Simulation summary

TaSn3S4Se4 (P3m1) by DFT-r2SCAN → density of states within about 0.4 eV of the Fermi level 0.240 states/eV per atom